r2SCAN+rVV10 gives the antipolar Pbca phase of ZrO₂ with Sc substituted on 12.5% of the cation sites and 3.12% of the O sites vacant for charge compensation (in-plane lattice fixed to the polar phase's (111) plane at -2% biaxial strain, most stable orientation of this phase, one Zr₂₈Sc₄O₆₂ special quasirandom structure) an effective coordination number of Sc of 6.4, an average bond length lav of Sc of 2.127 angstrom, an effective coordination number of Zr of 6.6, an average bond length lav of Zr of 2.128 angstrom, an effective coordination number of O of 3.4 and an average bond length lav of O of 2.129 angstrom.